Calculated properties

## a-GeSe$_2$, reaction Ge-Se + H2S → Ge-SH + H-Se of one molecule with one Ge-Se bond, prior to exposure to the molecule, single site chosen for low TS energy: bond length 2.44 Å, attacked Ge bound to 2 Se, leaving Se bound to 2 Ge at 94° to the bond
r2SCAN+rVV10 results
remark: a learned potential made the glass
net charge on the attacked Ge by Bader partitioning: 0.70 e
net Bader charge on the departing Se: -0.53 e

## SiH$_2$OC(CF$_3$)(CHC(CF$_3$)(O)) on the (100) surface of iridium
RPBE//rev-vdW-DF2 results
remark: the same calculation in rev-vdW-DF2 missed its lab check
formation energy referenced to gas-phase H$_2$O, CH$_4$, SiH$_4$, HF and H$_2$: 10.20 eV

## Si(100)-(2×1) with mixed OH/H termination, one OH and one H on every dimer, all OH on a common side of the row, etch step (*Si)2(*SiH)Si(OH) + HBr(g) → (*Si)2(*SiH)SiBr + H2O(g) (HBr replacing OH), 1.18 nm² supercell
RPBE//r2SCAN+rVV10 results
remark: not checked against measurements; a proton is already shared or passed in the adsorbed state; the surface is metastable, as it has a lower form
E$_{ads}$ before reaction (negative = bound): 0.12 eV

## amorphous SiO2 with 4.1 F per nm², N atom (bonded to 3 C; one of 2 alike) of intact adsorbed 1,3-dimethylimidazol-2-ylidene, coverage 0.69 per nm²
r2SCAN ΔSCF on r2SCAN+rVV10 geometries results
remark: its lab check passed, but had no case like this; one small patch, and a learned potential made the glass; the surface is metastable, as it has a lower form
N 1s core ionization energy (relative to the vacuum level of the surface with no adsorbate, calibrated using one experimental peak): 407.28 eV

## detachment of the C(CHCH$_3$)CHCHCHCHCH ring from Ru(cyclo[C(CHCH$_3$)CHCHCHCHCH])(CH$_2$CHCHCH$_2$)* on Ru(0001), with the ring and Ru(CH$_2$CHCHCH$_2$) both remaining adsorbed
harmonic transition-state theory on RPBE//rev-vdW-DF2 results
remark: an adsorbate's ring lies on the surface, and has nearly left its metal; the saddle has no imaginary mode on a rigid slab; the barrier may be too low, as DFT didn't follow the whole path
log10 of the forward rate constant in s⁻¹ at 200 °C: 9.2
log10 of the forward rate constant in s⁻¹ at 300 °C: 9.9
log10 of the forward rate constant in s⁻¹ at 400 °C: 10.4

## a-Al$_2$SiO$_5$, reaction Si-O + H2 → Si-H + H-O of one molecule with one Si-O bond, lowest among the bonds of this kind examined
rev-vdW-DF2 on r2SCAN+rVV10 geometries results
remark: barely checked against measurements; a learned potential made the glass; probably about 0.2 eV too low, to judge by coupled cluster on molecules; the search is unsure in glasses with a metal; the attacked bond doesn't fully break
E(TS) − E(free molecule) − E(empty glass): 1.26 eV

## β-Ga$_2$O$_3$, clean (010) surface, ordered monolayer of the amine C12H27N (R-NH2 → RNH2*, R = dodecyl), molecular coverage 1.46 nm⁻², 1 per periodic cell
BEEF-vdW on rev-vdW-DF2 geometries results
remark: not checked against measurements; the uncoated surface has a lower, rebuilt form
average reaction energy per adsorbate (uncoated surface and gas as reference, negative = favourable): -2.31 eV

## non-crystalline In–Ga–Zn oxide with [In]:[Ga]:[Zn] = 2:3:1, O atom (bonded to 2 Ga and 1 Zn; 2.69 Å from the defect) at an O vacancy holding one H (charge -1; as H on metal; the missing O was bonded to 2 In and 1 Ga; nearest metals In at 1.6 Å, Ga at 2.4 Å, In at 2.4 Å, Ga at 2.8 Å and Zn at 3.1 Å)
HSE06 on r2SCAN geometries results
remark: such values missed their lab check; a learned potential made the glass; metals trap two of the electrons, and in HSE06 such forms are almost never as stable as charge +1
NQCC C_Q for ¹⁷O: 5.89 MHz

## amorphous In-Ga-Zn oxide (In:Ga:Zn = 3:2:1), O atom (bonded to 1 In, 1 Ga and 1 Zn at 1.82 to 2.13 Å), defect-free, quenched sample 8
r²SCAN results
remark: such values missed their lab check; a learned potential made the glass
NQCC C_Q for ¹⁷O: 3.21 MHz
asymmetry parameter η of the electric field gradient tensor: 0.77

## a-Al$_3$O$_3$N, one triplet O2 molecule, at one cell's bottleneck, in a ring of 5 Al and 5 O atoms, centred 1.22 Å from the nearest atom of the undisturbed glass, closest contact O to O 1.98 Å, at the transition state
r2SCAN+rVV10 results
remark: a learned potential made the glass; bonds of the glass change; the search can miss sites where the gas takes an electron or reacts; for the intact gas, which may also react with the glass; the gas is partly an ion, which semilocal DFT favours; some of the gas's spin passes to the glass; a lower path may be missing
sum of the net Bader charges of the molecule's atoms: -0.75 e
proportion of the isolated molecule's spin that remains localised on it: 0.65
intramolecular bond length: 1.323 angstrom
Δr$_{max}$ of the host atoms: 1.01 angstrom
strain energy of the glass network: 3.07 eV

## the reaction Mo((CH3)3CN)2Cl2* → Mo(CH3C(CH2)(CH3)N)((CH3)3CN)Cl2* + H* on Mo(110) precovered with 6.8 Cl per nm², 1.75 nm² cell
harmonic transition-state theory on rev-vdW-DF2 results
remark: this method missed its lab check on clean surfaces' barriers; may be too fast, as any rise to the separated fragments isn't counted
log₁₀ of the reaction probability per gas-surface collision at 300 °C, without blocking by the layer: -0.1

## As-for-Ga substitution near the interface of Al$_2$O$_3$ with As-terminated GaAs(001), 5.2 Å into GaAs from interface 2, lower As-terminated (001) GaAs against Al$_2$O$_3$, site bonded to 4 As
HSE06 results
remark: one site in one model
total spin magnetic moment (q = 0): 0.00 Bohr magnetons
nearest-neighbor distance of the As atom, to As, charge state 0: 2.573 angstrom
partial charge of the arsenic atom from intrinsic atomic orbitals, charge state 0: 0.18 e

## Si dangling bond back-bonded to three C atoms near the interface of SiO$_2$ on the polar faces of 4H-SiC (model 3), 0.6 Å into the 4H-SiC from interface 1, the Si face, (0001), of 4H-SiC against SiO2, total charge 0, reaction: Si• + HF → Si-F + H
r2SCAN + harmonic transition-state theory results
remark: one path at one site in one model; the released atom ends up bonded, not free; only H's modes are counted, with one too many at the saddle; no tunnelling; not checked against measurements
forward kinetic isotope effect, k$_H$/k$_D$, at 125 °C: 3.6
forward kinetic isotope effect, k$_H$/k$_D$, at 400 °C: 1.9
deuterium kinetic isotope effect (k$_H$/k$_D$) for the backward reaction at 125 °C: 2.0
deuterium kinetic isotope effect (k$_H$/k$_D$) for the backward reaction at 400 °C: 1.4

## monolayer CuSbP$_2$Se$_6$ with a CuInP$_2$S$_6$-type structure, paraelectric phase, fully relaxed
PBEsol results
remark: not checked against measurements
total energy referenced to the polar configuration: 41.12 meV per 10-atom cell

## protolytic elimination of HF from WF$_6$ + HBr to form WBrF$_5$ in the gas phase
PW6B95-D3(BJ)//ωB97X-D3(BJ) results
remark: the same calculation in ωB97M-V missed its lab check on activation energies; part of the path wasn't followed, so the barrier may be higher
activation enthalpy at 298 K relative to the separated reactants on the singlet surface: 105.5 kJ mol⁻¹

## aluminium nitride, molybdenum-for-aluminum substitution ($\mathrm{Mo_{Al}}$), charge +2, spin 1/2, about Cs symmetry, nucleus: Mo with 4 N at 1.88 to 1.95 Å, part of the defect and with the most spin
HSE06 results
remark: transition-metal guests' couplings missed their lab check; the orbital term is left out, and may be large
isotropic hyperfine coupling constant a$_{iso}$ of ⁹⁵Mo: 72.0 MHz
anisotropic ⁹⁵Mo hyperfine constant b (A∥ = a + 2b): 30.9 MHz

## Si,Ti-codoped polar orthorhombic HfO$_2$ (Pca2₁) with 6.25% Si and 6.25% Ti on the cation sites, zero stress, single Hf$_{28}$Si$_2$Ti$_2$O$_{64}$ SQS, single domain, axis 1 ∥ long axis, axis 3 ∥ P (fluorite reference)
r²SCAN results
remark: not checked against measurements; the polar phase is strongly distorted
d$_{33}$,f of a substrate-clamped film along the c axis: -8.75 pm/V

## clean cobalt (0001) surface, ordered monolayer of the phosphonic acid C6H6F9O3P (R-PO(OH)2 → RPO3H* + ½ H2, R = 1H,1H,2H,2H-perfluorohexyl), molecular coverage 3.81 nm⁻², 2 per periodic cell
rev-vdW-DF2 results
remark: this kind of calculation missed its lab check; such changes were mostly too negative
work function shift relative to the uncoated surface: -0.32 eV

## adsorbate-free Ge(100) with tilted dimers in a p(2×2) arrangement, band of the symmetric C-H stretch of CH3 bonded to N (one mode per cell) at the reacting site after the step SiMe3(NMe2) → SiMe3* + NMe2*, 1.3 nm² surface cell
PBEsol results
remark: the product may have lower forms
average length of the stretching bonds: 1.114 angstrom

## the reaction AlCl3* → AlCl2* + Cl* on Al/Co-terminated CoAl(110) precovered with 6.6 CO per nm², 0.91 nm² cell
RPBE//rev-vdW-DF2 results
remark: the saddle has no imaginary mode on a rigid slab; the layer rearranges into a higher form than its reference, and a lower one may exist
E$_{TS}$ − E(gas-phase reactant): 1.58 eV
E$_{TS}$(covered) − E$_{TS}$(clean), both relative to the gas phase: 2.06 eV

## β-Si$_3$N$_4$(0001) (NH$_2$: 6.0 nm⁻², NH: 6.0 nm⁻²), band of the N-H stretch of hydrogen-bonded NH bonded to two Si (one mode per cell) at the reacting site after the step Ru(chd)(CO)3 → Ru(chd)(CO)2* + CO (chd = 1,3-cyclohexadiene), 1.5 nm² surface cell
PBEsol results
remark: not checked against measurements; the product may have lower forms
IR intensity per cell with the field normal to the surface: 19 km/mol

## Pb substituting for N in free-standing single-layer h-BN
HSE06 results
most stable charge state for E$_F$ at midgap: 0.00 e
most positive stable charge state: 1 e
lower end of the range of stable charges: -1 e

## 4H-carborundum (No. 186), rhenium-for-carbon substitution ($\mathrm{Re_{C}}$), 4H, C k site, charge state +1, 2 unpaired electrons, off-site Re, free-carrier scattering neglected, defect concentration 1×10²⁰ cm⁻³, directionally averaged
PBEsol (partly with r2SCAN force constants) + T-matrix and Boltzmann transport results
remark: the same calculation in r2SCAN missed its lab check on dopants that give free carriers; leaves out scattering by the defect's spin or reorientation; from a small supercell, whose images affect the defect strongly
LTC at room temperature with the defect modelled solely by its mass difference ΔM: 126 W/(m·K)

## protolytic elimination of HCl from Mo(NH$_2$)$_2$Cl$_3$ + NH$_3$ to form Mo(NH$_2$)$_3$Cl$_2$ in the gas phase
ωB97M-V//ωB97X-D3(BJ) results
remark: this method missed its lab check on activation energies; the saddle lies below the separated products
activation enthalpy ΔH‡ at 298 K for the doublet pathway from isolated reactants: 3.0 kJ mol⁻¹